amorphous In-Ga-Zn oxide (In:Ga:Zn = 3:2:1), O atom (bonded to 2 In and 1 Ga at 1.82 to 2.22 Å), defect-free, quenched sample 6 / HSE06 on r2SCAN geometries (remark: such values missed their lab check; a learned potential made the glass) / ¹⁷O quadrupole coupling constant (C_Q) 5.85 MHz
amorphous In-Zn oxide (In:Zn = 5:1), O atom (bonded to 3 In and 1 Zn at 1.94 to 2.52 Å), defect-free, quenched sample 6 / r²SCAN (remark: such values missed their lab check; a learned potential made the glass) / ¹⁷O quadrupole coupling constant (C_Q) 1.98 MHz / asymmetry parameter of the nuclear quadrupole interaction 0.53
amorphous In-Ga oxide (In:Ga = 2:1), O atom (bonded to 3 In; 3.88 Å from the defect) at an O vacancy holding one H (charge +1; as H on metal; the missing O was bonded to 4 In; nearest metals In at 2.1 Å, In at 2.1 Å, In at 2.4 Å, In at 2.5 Å and Ga at 3.4 Å) / LAK on r2SCAN geometries (remark: such values missed their lab check; a learned potential made the glass) / ¹⁷O quadrupole coupling constant (C_Q) 4.10 MHz
amorphous In-Ga-Zn oxide (In:Ga:Zn = 2:3:1), O atom (bonded to 3 In; 3.07 Å from the defect) at interstitial H (charge -1; as H on metal; nearest metals In at 2.0 Å, In at 2.0 Å, Ga at 2.6 Å, Zn at 3.2 Å and In at 3.3 Å) / r²SCAN (remark: such values missed their lab check; a learned potential made the glass; usually not the lowest form at this charge) / ¹⁷O quadrupole coupling constant (C_Q) 5.78 MHz / asymmetry parameter of the nuclear quadrupole interaction 0.19